weberite-type La3TaO7 (Cmcm): calculated and measured properties

Band gap
- calculated, G0W0@r2SCAN: 5.62 eV
- calculated, BLYP: 3.53 eV
- calculated, N12: 3.50 eV
- calculated, SCAN+rVV10: 3.94 eV
- calculated, r2SCAN0+SOC: 6.06 eV
- calculated, GW (G0W0@r2SCAN): 5.39 eV
- calculated, r2SCAN+rVV10: 3.94 eV
- calculated, AM05: 3.48 eV
- calculated, HSE: 5.03 eV
- calculated, rSCAN: 3.66 eV
- calculated, r²SCAN: 3.98 eV
- calculated, N12-SX: 5.11 eV
- calculated, TASK: 4.49 eV
- calculated, GGA-PBEsol: 3.38 eV
- measured: 4.6 eV (orthorhombic weberite)